Computed values

| Compound | Symmetry | Theory | Conduction-band effective mass [m0] |
|---|---|---|---|
| TlBa2(OH)7 | #15 | DFT-r2SCAN | 0.54 |
| panichiite (ammonium hexachlorostannate(IV)) | - | r2SCAN+rVV10 | 0.45 |
| FrRb3I4 (francium rubidium iodide) | #65 | r2SCAN+rVV10 | 0.34 |
| Fe2PaTiO6 | P1 | r2SCAN+U | 29.00 |
| Gd2V2O7 (gadolinium vanadium oxide) | #5 | r2SCAN+U | 5.10 |
| Na4Ga3Si3O12Br | #218 | DFT-r2SCAN | 0.47 |
| K2NaBO3 | #5 | DFT-r2SCAN | 0.55 |
| FrUI6 (francium uranium iodide) | #5 | r2SCAN+U | 14.00 |
| Li2TlBiBr6 (lithium thallium bismuth bromide) | #148 | r2SCAN+rVV10 | 0.78 |
| Ho3NTe3 | #14 | r2SCAN+rVV10 | 1.10 |
| KRhPbH6 (potassium rhodium lead hydride) | #216 | DFT-r2SCAN | 0.52 |
| TlFe2AuBr8 | P-1 | r2SCAN+U+rVV10 | 21.00 |
| Tb3Cu3Sb4 | I-43d | DFT-r2SCAN | 0.27 |
| LiCoCrO4 (lithium cobalt chromium oxide) | #15 | r2SCAN+U | 3.40 |
| Tl2SnSeS | #11 | r2SCAN+rVV10 | 0.34 |
| MgAl2I8 (magnesium aluminum iodide) | #12 | r2SCAN+rVV10 | 0.66 |
| Sr2WMoO6 (strontium tungsten molybdenum oxide) | #14 | r2SCAN+U | 3.20 |
| AgPdSbS3 | P212121 | DFT-r2SCAN | 1.30 |
| double perovskite Y2CoRuO6 | - | r2SCAN+U | 4.50 |
| C10H6CrO5 | #2 | r2SCAN+rVV10 | 18.00 |
| C10H11BrClNO3 | P21 | r2SCAN+rVV10 | 6.50 |
| BaCa2WN4 (barium calcium tungsten nitride) | #61 | DFT-r2SCAN | 1.90 |
| TaTcS4 (tantalum technetium sulfide) | #6 | r2SCAN+rVV10 | 3.30 |
| C10H14B2CdCl4N2O4 | #2 | r2SCAN+rVV10 | 5.20 |